First-principles data

ZrO(C$_{4}$O$_{4}$) in P1, #1 by r2SCAN+rVV10 -> energy above competing phases 362 meV/atom
Ca$_{3}$Y$_{5}$P$_{4}$ in R$\bar{3}$m, #166 by r2SCAN meta-GGA -> energy above competing phases 28 meV/atom, states at Fermi level 0.49 per eV per atom
W$_{2}$TcAsSe$_{5}$ in Cm, #8 by optB86b-vdW -> energy above competing phases 54 meV/atom
LaAgNb$_{4}$O$_{12}$ in P2, #3 by r2SCAN meta-GGA -> energy above competing phases 6 meV/atom
RbCdBr$_{3}$ in I4/mcm, #140 by r2SCAN+rVV10 -> energy above competing phases 32 meV/atom
BaSb$_{2}$O$_{4}$ in C2/m, #12 by r2SCAN meta-GGA -> energy above competing phases -5 meV/atom
CoRh$_{2}$Zn in Fm$\bar{3}$m, #225 by r2SCAN meta-GGA -> energy above competing phases 8 meV/atom, states at Fermi level 0.80 per eV per atom
NaCuZrSe$_{3}$ in Pnma, #62 by r2SCAN meta-GGA -> energy above competing phases -25 meV/atom
Zr$_{2}$Br$_{3}$Cl$_{3}$ in P$\bar{6}$2m, #189 by r2SCAN+rVV10 -> energy above competing phases 6 meV/atom
NaHfRuH$_{6}$ in R3, #146 by r2SCAN meta-GGA -> energy above competing phases 60 meV/atom, states at Fermi level 0.32 per eV per atom
ThBe$_{2}$H$_{2}$ in P$\bar{3}$m1, #164 by r2SCAN meta-GGA -> energy above competing phases 59 meV/atom, states at Fermi level 0.09 per eV per atom
1T-Sc$_{2}$CCl$_{2}$ by r2SCAN+rVV10 -> energy above competing phases -59 meV/atom
SmHfN$_{2}$Cl in P3m1, #156 by r2SCAN meta-GGA -> energy above competing phases 97 meV/atom
RbAuZn$_{2}$ in R$\bar{3}$m, #166 by r2SCAN meta-GGA -> energy above competing phases -23 meV/atom, states at Fermi level 0.31 per eV per atom
ZnIBr in I2$_{1}$2$_{1}$2$_{1}$, #24 by r2SCAN+rVV10 -> energy above competing phases 7 meV/atom
MoGeSi in P4/nmm, #129 by r2SCAN meta-GGA -> energy above competing phases 42 meV/atom, states at Fermi level 0.08 per eV per atom
LiBeB$_{4}$N$_{5}$ in Cmcm, #63 by r2SCAN+rVV10 -> energy above competing phases 23 meV/atom
MoO$_{3}$·H$_{2}$O in P2$_{1}$, #4 by r2SCAN+rVV10 -> energy above competing phases -5 meV/atom
BaZnF$_{4}$ in Cmc2$_{1}$, #36 by r2SCAN meta-GGA -> energy above competing phases 2 meV/atom
K$_{2}$CaTiO$_{4}$ in I$\bar{4}$, #82 by r2SCAN meta-GGA -> energy above competing phases 61 meV/atom
BaAgO3 in Pm-3m by r2SCAN meta-GGA -> energy above competing phases 168 meV/atom, states at Fermi level 0.60 per eV per atom
Li$_{6}$MgO$_{4}$ in R$\bar{3}$m, #166 by r2SCAN meta-GGA -> energy above competing phases 20 meV/atom
NaBi(IO$_{3}$)$_{4}$ in P2$_{1}$2$_{1}$2, #18 by r2SCAN+rVV10 -> energy above competing phases -4 meV/atom
Mg2ZnF6 in P321 by r2SCAN meta-GGA -> energy above competing phases 19 meV/atom
La$_{2}$BeN$_{2}$ in I4/mmm, #139 by r2SCAN+rVV10 -> energy above competing phases 41 meV/atom, states at Fermi level 0.45 per eV per atom
LaZnSn in P-6m2 by r2SCAN meta-GGA -> energy above competing phases 32 meV/atom
LiMoIr$_{6}$ in P4/mmm, #123 by r2SCAN meta-GGA -> energy above competing phases 34 meV/atom, states at Fermi level 0.71 per eV per atom
LuTaO$_{4}$ in P2$_{1}$, #4 by r2SCAN meta-GGA -> energy above competing phases 60 meV/atom
NaCa$_{4}$Nb$_{3}$S$_{12}$ in P2$_{1}$/c, #14 by r2SCAN meta-GGA -> energy above competing phases 68 meV/atom
Lu$_{4}$(BO$_{3}$)$_{2}$(CO$_{3}$)$_{3}$ in C2/c, #15 by r2SCAN meta-GGA -> energy above competing phases 31 meV/atom
GdCo$_{2}$B$_{6}$ in Immm, #71 by r2SCAN meta-GGA -> energy above competing phases 43 meV/atom, states at Fermi level 0.28 per eV per atom
LiAg2Sb in Cmcm by r2SCAN meta-GGA -> energy above competing phases 53 meV/atom, states at Fermi level 0.31 per eV per atom